Calculated properties

compound  space group  functional  result
MnFe2Ge2  Pmma, no. 51  r2SCAN  electron occupation of the 4p subshell per germanium atom 3.1; normalized first moment of the occupied Ge 4p projected density of states about EF -3.75 eV
SrCaPd2Zn  Imm2, no. 44  r2SCAN  electron occupation of the 4d subshell per palladium atom 9.6; normalized first moment of the occupied Pd 4d projected density of states about EF -3.01 eV; electron occupation of the 3d subshell per zinc atom 10; normalized first moment of the occupied Zn 3d projected density of states about EF -7.31 eV